DFT results

crystal & symmetry & system & theory & remark & ionisation energy [eV] & measured \\
\hline
(1 1 0) zinc-blende SiGe surface & - & 21.8 Å layer with hydrogen surface passivation & HSE06@PBE & - & 4.80 & - \\
HfSe2 & - & sheet & PW91 & - & 5.43 & - \\
diamond cubic Si & Fd-3m & (111) surface, 6.3 Å film, hydrogen-capped & HSEsol & - & 5.35 & - \\
WMoSe4 & C2/m & sheet, 1 layer & PBE+D3(BJ) & - & 5.17 & - \\
Mg2Be4P3N & Cm & (010) surface, 3.5 Å film & PBEsol & - & 5.37 & - \\
geikielite (MgTiO$_{3}$) & - & (0001) facet, slab thickness = 4.7 Å & PBE & - & 4.12 & - \\
GaAlO3 & R3c & (11-20) surface, 9.8 Å film & RPBE & - & 6.89 & - \\
rhombohedral NiClI & R3m, No. 160 & sheet, thickness of 2 layers & r2SCAN+rVV10 & doubtful & 4.52 & - \\
(0 0 1) tetragonal SnF$_{2}$ surface & P4$_{1}$2$_{1}$2, No. 92 & slab thickness = 10.6 Å & SCAN & - & 5.90 & - \\
AlB2P3 & P3m1 & (11-20) surface, 8.5 Å film & PBE+D3 & - & 5.18 & - \\
(1 0 0) orthorhombic SnSi surface & Pmma, No. 51 & 8.4 Å layer with hydrogen surface passivation & PBE+D3(BJ) & - & 4.58 & - \\
rock-salt RbF & Fm-3m & (001) surface, 5.7 Å film & r2SCAN & - & 5.98 & - \\
(0 1 0) orthorhombic Sc$_{2}$InY$_{2}$N$_{5}$ surface & Immm, No. 71 & slab thickness = 4.7 Å & LDA & - & 3.95 & - \\
(11$\bar{2}$0) trigonal Ga$_{2}$CO surface & P3m1, No. 156 & slab thickness = 5.0 Å & r2SCAN & - & 5.13 & - \\
(1 0 0) orthorhombic SiO$_{2}$ surface & Pna2$_{1}$, No. 33 & slab thickness = 10.3 Å & PBE & - & 6.98 & SiO2 (amorphous): ionisation energy = 9.4 eV \\
(10$\bar{1}$0) hexagonal GaP surface & - & slab thickness = 6.7 Å & PBE & - & 5.34 & GaP (F-43m): ionisation energy = 6 eV (approximate) \\